DFT results

At the r2SCAN meta-GGA level, Ag2NaInI4 in #10 (at the lattice parameters of K2NaInI4) (remark: without LO-TO splitting) shows a highest Γ-point phonon frequency of 118 cm^-1.
According to r2SCAN meta-GGA, SrZnO2 (strontium zincate) in #166 ((10-10)-plane biaxial strain: -1%) (remark: without LO-TO splitting) has a highest Γ-point phonon frequency of 780 cm^-1.
At the r2SCAN meta-GGA level, KCuS in #187 (remark: without LO-TO splitting) shows a highest Γ-point phonon frequency of 245 cm^-1.
At the PET-OMat-S (machine-learned potential) level, WMoSi4 in P4/nmm (remark: without LO-TO splitting) shows a highest Γ-point phonon frequency of 429 cm^-1.
According to r2SCAN meta-GGA, Tl2Se5 in #87 (remark: without LO-TO splitting) has a highest Γ-point phonon frequency of 207 cm^-1.
According to DFT (PBEsol), Ta2Nb4C3 in P3m1 (remark: without LO-TO splitting) has a highest Γ-point phonon frequency of 650 cm^-1.
At the r2SCAN meta-GGA level, LuSnSbO6 in #149 (remark: without LO-TO splitting) shows a highest Γ-point phonon frequency of 684 cm^-1.
According to r2SCAN+D3(BJ), Cu2SnCl6 in #148 (remark: without LO-TO splitting) has a highest Γ-point phonon frequency of 294 cm^-1.
According to r2SCAN meta-GGA, Ag2Cu2InSn in #107 (at the lattice parameters of Pd2Cu2InSn) (remark: without LO-TO splitting) has a highest Γ-point phonon frequency of 214 cm^-1.
At the DFT (PBEsol) level, AgCuAl2Te4 in I-4 (+3% biaxial strain in the (100) plane) (remark: without LO-TO splitting) shows a highest Γ-point phonon frequency of 309 cm^-1.
At the PET-OMAD-S (machine-learned potential) level, Sc3In2AlN6 in #164 (remark: without LO-TO splitting) shows a highest Γ-point phonon frequency of 641 cm^-1.
According to r2SCAN+D3(BJ), 3R-tantalum(IV) selenide (shear strain of +4.5% between the [1-100] and [11-20] directions) (remark: without LO-TO splitting) has a highest Γ-point phonon frequency of 255 cm^-1.